Computed values

Cd2HgS3 [P63mc] / PET-MAD-S 1.6 (machine-learned potential) / ΔHf -0.63 eV per atom
VNb3Ta2C3 [#156] / DFT-LDA / ΔHf -0.55 eV per atom
CuCaTeF [#129] / LAK / ΔHf -2.05 eV per atom
AlGa5As2Sb4 [#156] / revTPSS (remark: doubtful: it includes the strain energy of another functional's geometry) / ΔHf -0.14 eV per atom
Ga7P5As2 [#160] / DFT-LDA (remark: doubtful: it includes the strain energy of another functional's geometry) / ΔHf -0.38 eV per atom
CoAu2Sr2O2S2 [#139] / HSE06 hybrid DFT (remark: doubtful) / ΔHf -1.38 eV per atom
TlZnRhI6 [P312] / r²SCAN-L / ΔHf -0.63 eV per atom
CsNaLi4AsP [Pmm2] / PET-MAD-S 1.6+D3(BJ) (machine-learned potential) / ΔHf -0.64 eV per atom